crystal, space group, system, theory, remark, result
D022 Al3Nb, -, -, HSEsol, -, mean density of states in a window of roughly ±0.4 eV centred on E_F 0.125 states/eV per atom
Pt4Mo, "I4/mmm, no. 139", -, optPBE-vdW, -, mean density of states in a window of roughly ±0.4 eV centred on E_F 1.039 states/eV per atom
Ni4PdSc, "F-43m, no. 216", "Y_Sc center, on 1 of 4 sublattice sites", DFT (LDA), -, mean density of states in a window of roughly ±0.4 eV centred on E_F 1.322 states/eV per atom
AuPd, "C2/m, no. 12", -, MS-B86bl, -, mean density of states in a window of roughly ±0.4 eV centred on E_F 0.994 states/eV per atom
PtSeTe, "P-3m1, no. 164", "Te_Se× center (site 1 of 2), 36-atom simulation cell", N12, -, mean density of states in a window of roughly ±0.4 eV centred on E_F 0.368 states/eV per atom
RuCu3O6, R-3, "Os substituting for Ru (site 2 of 2), 1 in 4", DFT-r2SCAN, "doubtful: the cells may be in different spin or electronic states, so their differences needn't come from the stated change", mean density of states in a window of roughly ±0.4 eV centred on E_F 0.343 states/eV per atom; spin polarization near E_F 26.57 %; total magnetization of the cell 4.015 μB; largest local spin magnetic moment μ_spin 1.415 μB
TiCo2NiSi2, P21/m, "neutral C interstitial, 24-atom cell", DFT-r2SCAN, -, mean density of states in a window of roughly ±0.4 eV centred on E_F 0.554 states/eV per atom
PtRhSi, "F-43m, no. 216", "Au_Pt center, on 1 of 8 sublattice sites", DFT-HSE06, -, mean density of states in a window of roughly ±0.4 eV centred on E_F 0.249 states/eV per atom
AuPt9V2, "P4/mmm, no. 123", "Ni_Pt center (site 4 of 4), on 1 of 18 sublattice sites", DFT (LDA), -, mean density of states in a window of roughly ±0.4 eV centred on E_F 1.104 states/eV per atom; spin polarization near E_F 15.88 %; largest local spin magnetic moment μ_spin 0.504 μB
Tl2CoGeO6, "R3, no. 146", "In_Ge center, on 1 of 4 sublattice sites", N12, -, mean density of states in a window of roughly ±0.4 eV centred on E_F 0.390 states/eV per atom; spin polarization near E_F -40.75 %; total magnetization of the cell 11.48 μB; largest local spin magnetic moment μ_spin 2.538 μB
In3Sc10Sb3, "P-62m, no. 189", "Ti_Sc center (next to 3 In, 3 Sb and 2 Sc), on 1 of 20 sublattice sites", DFT-PBEsol, -, mean density of states in a window of roughly ±0.4 eV centred on E_F 0.875 states/eV per atom; spin polarization near E_F 1.04 %; total magnetization of the cell 0.746 μB; largest local spin magnetic moment μ_spin 0.529 μB
Ir, C2/m, -, DFT-HSE06, -, mean density of states in a window of roughly ±0.4 eV centred on E_F 0.795 states/eV per atom
Cu9Sn2Sb, C2/m, "Ag substituting for Cu (site 1 of 4), 1 in 36", HSE12s, -, mean density of states in a window of roughly ±0.4 eV centred on E_F 0.194 states/eV per atom
ZrTiSe2Te2, P3m1, -, r2SCAN-L, -, mean density of states in a window of roughly ±0.4 eV centred on E_F 0.383 states/eV per atom
Os2YSi2, "I4/mmm, no. 139", "Os_Si× center, 25-atom simulation cell", HSEsol, -, mean density of states in a window of roughly ±0.4 eV centred on E_F 0.411 states/eV per atom
Ru11Rh3, P3m1, -, DFT-PBEsol, -, mean density of states in a window of roughly ±0.4 eV centred on E_F 0.928 states/eV per atom; G_H 179.7 GPa; Young's modulus (Voigt–Reuss–Hill average) 457.2 GPa; second-order elastic constant C11 586.6 GPa; second-order elastic constant C12 205.9 GPa; second-order elastic constant C13 194.5 GPa